Computed values

compound	case	functional	remark	result
Q³ α-cristobalite SiO₂(101) surface (4.9 SiOH nm⁻²)	band of the O-H stretch of hydrogen-bonded OH bonded to Si (the lower in wavenumber of 2 such; one mode per cell) at the reacting site after the step O-Hf(C5H5)(NMe2)2* → O-HfH(C5H5)(NMe2)* + MeN=CH2 (earlier: HfCp(NMe2)3 binds at O-H and loses NMe2 as HNMe2), in-plane cell area of 1.6 nm²	GGA-PBEsol	not checked against measurements; the product may have lower forms	infrared band strength per cell for out-of-plane polarisation 19 km/mol
β-Si₃N₄(0001) with 6.0 NH₂/nm² and 6.0 NH/nm²	band of the rock of NH2 bonded to Si (3 modes per cell) at the reacting site before the step N-H* + RuCp2 → N-Ru(C5H5)* + CpH, in-plane cell area of 1.5 nm²	GGA-PBEsol	not checked against measurements; rough, from few k-points	IR intensity per cell summed over both in-plane directions 370 km/mol